We ran GFN1-xTB (tight binding) on trigonal ordered GaP0.5As0.5 (P3m1) (P = 1.5 GPa) and found that its volume is 22.7 Å³/atom. We ran DFT-LDA on cubic InIrAs (F-43m) and found that its volume is 19.0 Å³/atom. We ran r2SCAN meta-GGA on trigonal Zr10SiAsSb6 (P-31m) and found that its volume is 21.1 Å³/atom. We ran MACE-MPA-0 (machine-learned potential) on Al2Ga2NP3 (R3m) and found that its volume is 18.6 Å³/atom. We ran MACE-MPA-0 (machine-learned potential) on Co2GeSi (P4/mmm) and found that its volume is 11.3 Å³/atom. We ran DFT-LDA on trigonal AlBN2 (P-3m1) and found that its volume is 11.4 Å³/atom. When cubic ordered SrHf0.5Zr0.5O3 (Fm-3m) (P = 3 GPa) is calculated with GGA-PBEsol, the volume is 13.7 Å³/atom. We ran GGA-PBEsol on tetragonal ordered Ge0.2Sn0.8S (I4/mmm) and found that its volume is 22.9 Å³/atom. When monoclinic ordered Al0.5Ga1.5O3 (Cm) (under biaxial strain of -0.75% in the (001) plane) is calculated with PET-MAD-S 1.6+D3(BJ) (machine-learned potential), the volume is 10.0 Å³/atom. When tetragonal TlAgS2 (I-4m2) is calculated with SevenNet-l3i5 (machine-learned potential) (remark: doubtful: it relaxed to a cell whose proportions differ from the given one's by over 8%), the volume is 23.1 Å³/atom. We ran PET-OMat-S (machine-learned potential) on orthorhombic ordered In0.5Ga0.5P0.25Sb0.75 (Amm2) (under biaxial strain of +1.6% in the (001) plane) and found that its volume is 31.1 Å³/atom. When orthorhombic In2Sc2YN5 (Imm2) (under biaxial strain of +1.6% in the (001) plane) is calculated with PET-MAD-S 1.6 (machine-learned potential), the volume is 12.8 Å³/atom.